Simulation summary

TaRh3 (space group P63/mmc, no. 194), (10-10) face, 9.5 Å slab | TM (remark: doubtful: it includes the strain energy of another functional's geometry) | surface energy 3.2 J m⁻²
Ti4Nb3Pt2, (10-10)-oriented slab, ca. 8 Å thick, in the ordered crystal's own setting | GGA-PBEsol | a-axis lattice constant 4.423 Å | length of lattice vector b 8.398 Å | average nearest-neighbor distance ⟨d_NN⟩ 2.599 Å | distance between the outermost atomic planes 6.217 Å
HgZn5S3Se3 (space group Pm, no. 6), neutral sulfur-on-selenium antisite (site 3 of 3), 24-atom supercell, elemental reference states | r2SCAN+SOC (remark: doubtful: it includes the strain energy of another functional's geometry) | defect formation enthalpy ΔH_f -0.2 eV
Au2CuSnTe4 (space group I-42m, no. 121) | WC | density of states within about 0.4 eV of the Fermi energy 0.412 states/eV per atom
GaS (space group R-3m), Al substituting for Ga, 25% Al | HSE06+D3 | a-axis lattice constant 3.584 Å | c-axis length 23.80 Å | ⟨d_NN⟩ (dopant site, 4-fold coordination) 2.355 Å | per-atom volume change ΔV/V_0 -0.156 %
LaRhCuZn (space group R3m, no. 160) | MACE-MPA-0 (machine-learned potential) (remark: without LO-TO splitting) | highest optical phonon frequency at Γ 208 cm^-1
Pd4AuSn (space group C2/m, no. 12), (100) face, 16.7 Å slab | rev-vdW-DF2 | work function 4.8 eV
ScHfZn2, (110)-oriented slab, approx. thickness 9 Å, Ag instead of the outermost Hf | GGA-PBEsol | density of states within about 0.2 eV of the Fermi energy 0.757 states/eV per atom
HfMoSn2Se8 (space group C2/m), sheet, 1 layer | r2SCAN meta-GGA (remark: not the ground state; doubtful: it includes the strain energy of another functional's geometry) | E_f -0.6 eV per atom
La3BiSe2 (space group P-3m1, no. 164), iodine substituting for selenium, 1 out of 8 | r2SCAN meta-GGA | energy of substitution 1.9 eV
ScCu2InO4 (space group R-3m, no. 166), neutral copper-on-indium antisite, 32-atom supercell | GGA-PBEsol (remark: doubtful) | total magnetic moment per cell 1.999 Bohr magnetons
SrInP (space group Pnma, no. 62), (100) face, 11.1 Å slab | r2SCAN meta-GGA | work function 3.9 eV
SrAuZnGa2 (space group I-4m2, no. 119), neutral gallium-site vacancy, 25-atom supercell, elemental reference states | r2SCAN+SOC (remark: doubtful: it includes the strain energy of another functional's geometry) | defect formation enthalpy ΔH_f 1.2 eV
Pt3SSe3Te2 (space group Cm, no. 8) | r2SCAN+D3(BJ)-ATM | density of states within about 0.4 eV of the Fermi energy 0.217 states/eV per atom
MoCu (space group P4/mmm, no. 123), niobium substituting for molybdenum, 1 out of 16 | r2SCAN+rVV10 | density of states within about 0.4 eV of the Fermi energy 0.668 states/eV per atom
CsRbInBiI6 (space group F-43m, no. 216) | GGA-PBEsol (remark: doubtful: the cell and its end members may not have kept one structure) | energy relative to the composition-weighted average of Cs2InBiI6 and Rb2InBiI6 in their Fm-3m forms 0.007 meV/atom
Ca3Zn2Si4 (space group C2/m, no. 12), (001) face, 16.2 Å slab | HISS | calculated band gap E_g 0.0 eV
NbMoN (space group P4/nmm, no. 129), (100) face, 7.7 Å slab | HISS | work function 3.7 eV
Ru3Rh (space group P63/mmc, no. 194), platinum substituting for ruthenium, 1 out of 18 | r2SCAN+rVV10 | density of states within about 0.4 eV of the Fermi energy 0.913 states/eV per atom
YTaO4 (yttrium orthotantalate) (space group I41md, no. 109), (110) face, 4.9 Å slab | MACE-MPA-0 (machine-learned potential) | surface energy 0.6 J m⁻²
Hf2ZrIrAu2Al3 (space group Amm2, no. 38), (010) face, 17.5 Å slab | TM | density of states within about 0.2 eV of the Fermi energy 0.557 states/eV per atom
Sc3Ni4Ge4 (space group Immm, no. 71), neutral nickel-on-germanium antisite (9-fold site), 33-atom supercell, elemental reference states | r2SCAN+rVV10 | defect formation enthalpy ΔH_f 1.8 eV
MgTi4InN2 (space group P-6m2, no. 187), (11-20) face, 7.6 Å slab | HISS | work function 3.4 eV
Ga6N2As3Sb (space group Pmm2, no. 25) | r2SCAN+SOC (remark: doubtful: it includes the strain energy of another functional's geometry) | E_f -0.2 eV per atom
VMoN2 (space group P-6m2, no. 187), (11-20) face, 4.2 Å slab | PET-OMAD-S (machine-learned potential) | surface energy 2.9 J m⁻²
scheelite-type lutetium vanadate, copper substituting for vanadium, 1 out of 4 | WC | total magnetic moment per cell 2.001 Bohr magnetons | largest atomic spin magnetic moment 0.477 Bohr magnetons
In2S2Se (space group R-3m), sheet, 1 layer | HSE06+D3 | electron effective mass 0.24 m_0
LaOBr (lanthanum oxide bromide), (101)-oriented slab, thickness t ≈ 14 Å | GGA-PBEsol | EA 1.1 eV
NaCl-type indium(III) phosphide, tantalum substituting for indium, 1 out of 16 | r2SCAN meta-GGA | a-axis lattice constant 5.490 Å | ⟨d_NN⟩ (dopant site, 6-fold coordination) 2.596 Å | per-atom volume change ΔV/V_0 -0.202 %
Z-phase NbCrN, tin substituting for chromium, 1 out of 8 | r2SCAN+rVV10 | density of states within about 0.4 eV of the Fermi energy 0.413 states/eV per atom
SrSc2TiO6 (space group Pmn21, no. 31), yttrium substituting for strontium, 1 out of 4 | r2SCAN+D3(BJ)-ATM | total magnetic moment per cell 1 Bohr magnetons | largest atomic spin magnetic moment 0.633 Bohr magnetons
Zr2Nb2WC5 (space group Cm, no. 8), neutral tungsten-on-niobium antisite (site 2 of 2), 30-atom supercell | TM | density of states within about 0.4 eV of the Fermi energy 0.311 states/eV per atom